amorphous In-Ga oxide (In:Ga = 1:2), hydroxyl's O at interstitial H (charge +1) by r2SCAN ΔSCF (remark: a learned potential made the glass; some sites include a lasting rearrangement of the glass) -> 1-standard-deviation spread of the O 1s XPS chemical shift over 8 sites 0.33 eV
a-InGaZnO (In:Ga:Zn = 1:1:4), hydroxyl's O at interstitial H (charge -1; with two electrons trapped on metals) by r2SCAN ΔSCF (remark: a learned potential made the glass; most sites may ionize in a larger cell; some sites aren't minima in HSE06; some sites include a lasting rearrangement of the glass; most sites are probably less stable than at charge +1) -> 1-standard-deviation spread of the O 1s XPS chemical shift over 16 sites 0.57 eV
amorphous InZnO_x (In/Zn = 1/1), hydroxyl's O at an O vacancy holding two H (charge +2) by LAK ΔSCF on r2SCAN geometries (remark: a learned potential made the glass; some sites aren't minima in HSE06) -> 1-standard-deviation spread of the O 1s XPS chemical shift over 4 sites 0.27 eV
a-InGaZnO (In:Ga:Zn = 3:2:1), O atom (of those within 4 Å) whose 1s level changes most at an O vacancy holding one H (charge +1) by r2SCAN ΔSCF (remark: not checked against measurements; a learned potential made the glass; some sites include a lasting rearrangement of the glass) -> 1-standard-deviation spread of the O 1s XPS chemical shift over 6 sites 0.65 eV
amorphous InZnO_x (In/Zn = 1/5), hydroxyl's O at interstitial H (charge -1; with two electrons trapped on metals) by LAK ΔSCF on r2SCAN geometries (remark: a learned potential made the glass; most sites may ionize in a larger cell; some sites include a lasting rearrangement of the glass; most sites are probably less stable than at charge +1) -> 1-standard-deviation spread of the O 1s XPS chemical shift over 8 sites 0.45 eV
a-InGaZnO₄ (low density, 5.53 g/cc), hydroxyl's O at interstitial H (charge +1) by r2SCAN ΔSCF (remark: a learned potential made the glass; some sites aren't minima in HSE06; some sites include a lasting rearrangement of the glass) -> 1-standard-deviation spread of the O 1s XPS chemical shift over 32 sites 0.44 eV
amorphous In-Ga-Zn oxide (In:Ga:Zn = 2:3:1), O atom (of those within 4 Å) whose 1s level changes most at an O vacancy holding one H (charge -1; with two electrons trapped on metals) by r2SCAN ΔSCF (remark: not checked against measurements; a learned potential made the glass; most sites may ionize in a larger cell; some sites include a lasting rearrangement of the glass; most sites are probably less stable than at charge +1) -> 1-standard-deviation spread of the O 1s XPS chemical shift over 6 sites 0.51 eV
amorphous In-Ga-Zn oxide (In:Ga:Zn = 5:1:3), O atom (of those within 4 Å) whose 1s level changes most at an O vacancy holding one H (charge +1) by HSE06 ΔSCF on r2SCAN geometries (remark: not checked against measurements; a learned potential made the glass; some sites aren't minima in HSE06; some sites include a lasting rearrangement of the glass) -> 1-standard-deviation spread of the O 1s XPS chemical shift over 12 sites 0.39 eV
amorphous InZnO_x (In/Zn = 1/3), O atom (of those within 4 Å) whose 1s level changes most at an O vacancy holding one H (charge -1; with two electrons trapped on metals) by r2SCAN ΔSCF (remark: not checked against measurements; a learned potential made the glass; most sites may ionize in a larger cell; some sites include a lasting rearrangement of the glass; most sites are probably less stable than at charge +1) -> 1-standard-deviation spread of the O 1s XPS chemical shift over 9 sites 0.69 eV
amorphous GaZnO_x (Ga/Zn = 1/5), hydroxyl's O at interstitial H (charge +1) by LAK ΔSCF on r2SCAN geometries (remark: a learned potential made the glass; some sites include a lasting rearrangement of the glass) -> 1-standard-deviation spread of the O 1s XPS chemical shift over 8 sites 0.31 eV
amorphous InGaO_x (In/Ga = 3/1), hydroxyl's O at interstitial H (charge -1; with two electrons trapped on metals) by HSE06 ΔSCF on r2SCAN geometries (remark: a learned potential made the glass; most sites may ionize in a larger cell; some sites aren't minima in HSE06; some sites include a lasting rearrangement of the glass; most sites are probably less stable than at charge +1) -> 1-standard-deviation spread of the O 1s XPS chemical shift over 15 sites 0.47 eV
amorphous InGaO_x (In/Ga = 1/5), O atom (of those within 4 Å) whose 1s level changes most at an O vacancy holding one H (charge +1) by HSE06 ΔSCF on r2SCAN geometries (remark: not checked against measurements; a learned potential made the glass; some sites include a lasting rearrangement of the glass) -> 1-standard-deviation spread of the O 1s XPS chemical shift over 6 sites 0.41 eV
amorphous In₂O₃, hydroxyl's O at an O vacancy holding two H (charge +2) by HSE06 ΔSCF on r2SCAN geometries (remark: a learned potential made the glass) -> 1-standard-deviation spread of the O 1s XPS chemical shift over 4 sites 0.45 eV
amorphous In-Ga-Zn oxide (In:Ga:Zn = 1:4:1), hydroxyl's O at interstitial H (charge -1; with two electrons trapped on metals) by LAK ΔSCF on r2SCAN geometries (remark: a learned potential made the glass; some sites may ionize in a larger cell; some sites include a lasting rearrangement of the glass; most sites are probably less stable than at charge +1) -> 1-standard-deviation spread of the O 1s XPS chemical shift over 8 sites 0.52 eV
a-InGaZnO (In:Ga:Zn = 1:3:6), O atom (of those within 4 Å) whose 1s level changes most at interstitial H (charge -1) by HSE06 ΔSCF on r2SCAN geometries (remark: not checked against measurements; a learned potential made the glass; some sites include a lasting rearrangement of the glass; most sites probably have a lower form) -> 1-standard-deviation spread of the O 1s XPS chemical shift over 16 sites 0.54 eV
a-InGaZnO (In:Ga:Zn = 3:1:1), hydroxyl's O at an O vacancy holding two H (charge +2) by LAK ΔSCF on r2SCAN geometries (remark: a learned potential made the glass) -> 1-standard-deviation spread of the O 1s XPS chemical shift over 4 sites 0.65 eV
amorphous InGaO_x (In/Ga = 1/1), O atom (of those within 4 Å) whose 1s level changes most at an O vacancy (charge +2) by r2SCAN ΔSCF (remark: not checked against measurements; a learned potential made the glass; some sites include a lasting rearrangement of the glass) -> 1-standard-deviation spread of the O 1s XPS chemical shift over 16 sites 0.57 eV
amorphous In-Ga-Zn oxide (In:Ga:Zn = 1:3:2), hydroxyl's O at an O vacancy holding two H (charge +2) by HSE06 ΔSCF on r2SCAN geometries (remark: a learned potential made the glass; some sites include a lasting rearrangement of the glass) -> 1-standard-deviation spread of the O 1s XPS chemical shift over 6 sites 0.57 eV
a-InGaZnO (In:Ga:Zn = 2:2:1), hydroxyl's O at interstitial H (charge +1) by HSE06 ΔSCF on r2SCAN geometries (remark: a learned potential made the glass; some sites include a lasting rearrangement of the glass) -> 1-standard-deviation spread of the O 1s XPS chemical shift over 32 sites 0.37 eV
amorphous InZnO_x (In/Zn = 2/1), O atom (of those within 4 Å) whose 1s level changes most at an O vacancy holding one H (charge +1) by r2SCAN ΔSCF (remark: not checked against measurements; a learned potential made the glass; some sites include a lasting rearrangement of the glass) -> 1-standard-deviation spread of the O 1s XPS chemical shift over 6 sites 0.30 eV
amorphous GaZnO_x (Ga/Zn = 2/1), O atom (of those within 4 Å) whose 1s level changes most at an O vacancy holding one H (charge -1; with two electrons trapped on metals) by r2SCAN ΔSCF (remark: not checked against measurements; a learned potential made the glass; some sites include a lasting rearrangement of the glass; most sites are probably less stable than at charge +1) -> 1-standard-deviation spread of the O 1s XPS chemical shift over 6 sites 0.56 eV
a-InGaZnO (In:Ga:Zn = 5:1:6), hydroxyl's O at interstitial H (charge -1; with two electrons trapped on metals) by LAK ΔSCF on r2SCAN geometries (remark: a learned potential made the glass; most sites may ionize in a larger cell; some sites aren't minima in HSE06; most sites include a lasting rearrangement of the glass; most sites are probably less stable than at charge +1) -> 1-standard-deviation spread of the O 1s XPS chemical shift over 16 sites 0.60 eV
a-InGaZnO (In:Ga:Zn = 2:1:1), O atom (of those within 4 Å) whose 1s level changes most at interstitial H (charge -1) by r2SCAN ΔSCF (remark: not checked against measurements; a learned potential made the glass; some sites include a lasting rearrangement of the glass; most sites probably have a lower form) -> 1-standard-deviation spread of the O 1s XPS chemical shift over 27 sites 0.40 eV
amorphous GaZnO_x (Ga/Zn = 1/2), hydroxyl's O at interstitial H (charge +1) by LAK ΔSCF on r2SCAN geometries (remark: a learned potential made the glass; most sites include a lasting rearrangement of the glass) -> 1-standard-deviation spread of the O 1s XPS chemical shift over 8 sites 0.56 eV
a-InGaZnO (In:Ga:Zn = 10:1:1), O atom (of those within 4 Å) whose 1s level changes most at an O vacancy holding one H (charge -1; with two electrons trapped on metals) by r2SCAN ΔSCF (remark: not checked against measurements; a learned potential made the glass; most sites may ionize in a larger cell; some sites include a lasting rearrangement of the glass; most sites are probably less stable than at charge +1) -> 1-standard-deviation spread of the O 1s XPS chemical shift over 9 sites 0.36 eV
a-InGaZnO (In:Ga:Zn = 2:1:2), hydroxyl's O at an O vacancy holding two H (charge +2) by LAK ΔSCF on r2SCAN geometries (remark: a learned potential made the glass; some sites aren't minima in HSE06) -> 1-standard-deviation spread of the O 1s XPS chemical shift over 4 sites 0.31 eV
amorphous InGaO_x (In/Ga = 2/1), O atom (of those within 4 Å) whose 1s level changes most at interstitial H (charge -1) by HSE06 ΔSCF on r2SCAN geometries (remark: not checked against measurements; a learned potential made the glass; some sites include a lasting rearrangement of the glass; most sites probably have a lower form) -> 1-standard-deviation spread of the O 1s XPS chemical shift over 8 sites 0.36 eV